Computed values

Q: What does DD-PBE0 on HSE06 geometries give for the point defect Rh_Ge in rutile germanium dioxide (charge 0, spin 1/2, about D2h symmetry, nucleus: Ge with 6 O at 1.86 to 1.91 Å, 3.45 Å from the atom with the most spin, mean of 4 alike) (remark: the isotropic part lacks core polarization)?
A: The isotropic ⁷³Ge hyperfine constant is 1.71 MHz and the uniaxial part (A∥ − A_iso)/2 of the Ge-73 hyperfine tensor is -0.02 MHz.

Q: What does DD-PBE0 on HSE06 geometries give for the (Ge_Y + Vac_O) complex in cubic yttrium oxide in No. 206 (charge 0, spin 1/2, on the Y site with 6 O at a mean 2.28 Å, about C1 symmetry, nucleus: Ge with 2 O at 1.92 Å, part of the defect and with the most spin) (remark: this charge is never the stable one; the isotropic part lacks core polarization)?
A: The isotropic ⁷³Ge hyperfine constant is -219 MHz and the uniaxial part (A∥ − A_iso)/2 of the Ge-73 hyperfine tensor is -17.3 MHz.

Task: estimate the HSE06 result for the point defect Cu_Ge in α-germanium (at the measured lattice, charge -2, spin 1/2, about Cs symmetry, nucleus: Ge with 4 Ge at 2.44 to 2.46 Å, 6.0 Å from the atom with the most spin) (remark: probably depends on the cell's size; sensitive to the k-mesh; the isotropic part lacks core polarization).
Answer: isotropic ⁷³Ge hyperfine constant -5.16 MHz and uniaxial part (A∥ − A_iso)/2 of the Ge-73 hyperfine tensor -1.07 MHz

Task: estimate the PBEsol on HSE06 geometries result for Mn on Si's site in zinc-blende SiGe in F-43m (an ordered alloy, charge -1, spin 2, about Cs symmetry, nucleus: Ge with 3 Si at 2.37 to 2.38 Å and 1 Mn at 2.46 Å, 2.46 Å from the atom with the most spin) (remark: may be spin-contaminated; the isotropic part lacks core polarization).
Answer: isotropic ⁷³Ge hyperfine constant 4.79 MHz and uniaxial part (A∥ − A_iso)/2 of the Ge-73 hyperfine tensor 0.10 MHz

Task: estimate the PBEsol on HSE06 geometries result for the (Ga_Si + Ge_Si) complex in α-quartz silica in No. 154 (charge 0, spin 1/2, about C1 symmetry, nucleus: Ge with 4 O at 1.71 to 1.81 Å, part of the defect, 1.81 Å from the atom with the most spin) (remark: HSE06, which gave the structure, may spread the hole too far; the isotropic part lacks core polarization).
Answer: isotropic ⁷³Ge hyperfine constant 14.0 MHz and uniaxial part (A∥ − A_iso)/2 of the Ge-73 hyperfine tensor 0.27 MHz

Q: What does DD-PBE0 on HSE06 geometries give for Fe on Ga's site next to Ge on Ga's site in β-Ga2O3 in C2/m (charge +1, spin 5/2, on the Ga site with 4 O at a mean 1.84 Å and the Ga site with 6 O at a mean 2.00 Å, about C1 symmetry, nucleus: Ge with 4 O at 1.75 to 1.77 Å, part of the defect, 3.51 Å from the atom with the most spin) (remark: the isotropic part lacks core polarization)?
A: The isotropic ⁷³Ge hyperfine constant is -0.33 MHz and the uniaxial part (A∥ − A_iso)/2 of the Ge-73 hyperfine tensor is -0.06 MHz.